Crystal, Case, Method, Remark, Result
"Ru(0001), with a quarter layer of O in hcp hollows (2×2)", "surface Ru atom (bonded to 9 Ru, and to N of the adsorbate; 1.2 Å below the adsorbate-free surface's top heavy atom) beside intact adsorbed N2H4, coverage 0.99 per nm²", r2SCAN on r2SCAN+rVV10 geometries, -, "Bader charge of Ru (ground state) 0.14 e; Bader charge of Ru (with the core hole, counting its charge) -0.17 e"
bare RuAl(110), "surface Ru atom (bonded to 6 Al and 4 Ru, and to Br of the adsorbate; 0.1 Å above the adsorbate-free surface's top heavy atom; one of 4 alike) beside intact adsorbed TiBr4, coverage 1.00 per nm²", r2SCAN on r2SCAN+rVV10 geometries, "partly dissociated, with a bond stretched by over 18%; at best metastable, as a reacted form is lower", "Bader charge of Ru (ground state) -1.52 e; Bader charge of Ru (with the core hole, counting its charge) -1.40 e; range of the initial-state Ru 3d5/2 shifts over the like atoms (highest less lowest) 0.07 eV"